Simulation summary

PW91 gives orthorhombic WTi (Cmmm, No. 65) (remark: doubtful: it includes the strain energy of another functional's geometry) a total-energy difference E − E_P4/mmm of -156.0 meV/atom. MS2 predicts that monoclinic HgMg₅O₆ (P2/m, No. 10) has a calculated Eg of 1.52 eV. GW (G0W0 from PBE) predicts that trigonal Ca₂SrF₆ (P3̄m1, No. 164) has a calculated smallest valence-to-conduction band gap at the same k-point of 10.59 eV. SevenNet-l3i5 (machine-learned potential) predicts that rhombohedral Ge₄S₇Se (R3m, No. 160) has a lowest ω_opt(Γ) (< 0 if imaginary) of 59.66 cm-1. DFT-PBEsol gives L11 CuNi (under 1.5 GPa) a volume per atom of 10.7 Å³ per atom. PW91 gives orthorhombic GeSi₃O₈ (Immm, No. 71) (remark: doubtful: it includes the strain energy of another functional's geometry) a formation enthalpy of -2.39 eV per atom. DFT (LDA) gives monoclinic V₂NbHfO₈ (C2/m, No. 12) (FM state) a net spin moment of 0.25 Bohr magnetons per atom. revPBE predicts that rhombohedral SnGe₃ (R3m, No. 160) (remark: doubtful: it includes the strain energy of another functional's geometry) has a formation enthalpy of 0.06 eV per atom. PBE+U gives Li2MnCoO3 (P212121) a volume per atom of 10.9 Å³ per atom. Tersoff (force field) predicts that hexagonal SiGe (P6₃mc, No. 186) (ε_biax = -4.5% in the (0001) plane, all other strains zero) has an E_strain of 65.55 meV/atom and a mean in-plane stress (negative in compression) of -11.98 GPa. DFT (LDA) gives rhombohedral Sn₂Cu₃Pd₃ (R3̄m, No. 166) (with the lattice vectors of Ni₃Cu₃Sn₂) a density of states within about 0.2 eV of the Fermi energy of 0.284 states/eV per atom. DFT-PBE gives cubic PbV₃C (Pm3̄m, No. 221) a max. atomic spin moment ms of 0.000 μB. DFT-PBEsol predicts that Hf2ZrMoN4 (P3m1) (at 2.5 GPa) has a volume per atom of 11.3 Å³ per atom. DFT-PBEsol gives orthorhombic GeSi₂O₆ (C222, No. 21) (+3% strain along [001], no Poisson relaxation) an average electron effective mass of 0.53 m₀. DFT-PBEsol gives rhombohedral SnSi₃ (R3, No. 146) a density ρ of 3.652 g/cm3, an average distance from each atom to its closest neighbor of 2.415 Å, a unit-cell parameter a of 6.946 Å, a unit cell dimension c of 19.88 Å and an average distance from the Sn site to its 4 nearest neighbors of 2.594 Å. DFT-PBEsol gives hexagonal PtCoFe₂ (P6̄m2, No. 187) a density ρ of 12.34 g/cm3, an average distance from each atom to its closest neighbor of 2.496 Å, a unit-cell parameter a of 2.624 Å, a unit cell dimension c of 8.252 Å and an average distance from the Pt site to its 12 nearest neighbors of 2.646 Å. Measurements on Ti2O3 (R-3c) find a = 5.155, c = 13.61 Å (corundum) and a density of 4.6 g/cm³ (hexagonal, theoretical density). DFT-PBE gives tistarite (Ti₂O₃) a unit-cell parameter a of 5.105 Å, a unit cell dimension c of 14.02 Å, a density ρ of 4.525 g/cm3, an average distance from each atom to its closest neighbor of 2.022 Å, a minimum distance from O to its nearest neighbors of 2.022 Å and a longest center-to-vertex distance in the O coordination polyhedron of 2.081 Å. AM05 predicts that tetragonal SnZrPb₂O₆ (P4mm, No. 99) has an average electron effective mass of 0.37 m₀. Measurements on PdCo (phase not stated) find an ordered moment of 1.97 μB (for Co, neutron diffraction). RPBE gives trigonal PdCo (P3m1, No. 156) a density of states within about 0.2 eV of the Fermi energy of 1.174 states/eV per atom, a spin polarisation near the Fermi level of -66.76 % and a max. atomic spin moment ms of 2.012 μB. PBE+D3(BJ) predicts that monoclinic Mo₃NbS₄Se₄ (Pm, No. 6) has an average distance from the Mo site to its 6 nearest neighbors of 2.480 Å. DFT-r2SCAN predicts that Ag6ZnSn (Pmm2) has a longest center-to-vertex distance in the Ag coordination polyhedron of 3.076 Å. When TiMgO3 (R-3) is measured, the band gap is 3.7 eV (geikielite). DFT-PBE predicts that ilmenite-type TiMgO₃ has a calculated Eg of 3.56 eV. DFT-PBE gives Cd6TeS2Se3 (C2) an average electron effective mass of 0.06 m₀. DFT-PBE predicts that tetragonal VTiO₄ (I4̄m2, No. 119) (-1.2% uniaxial strain parallel to [001]) has a ⟨ε⊥⟩ of 0.332 %.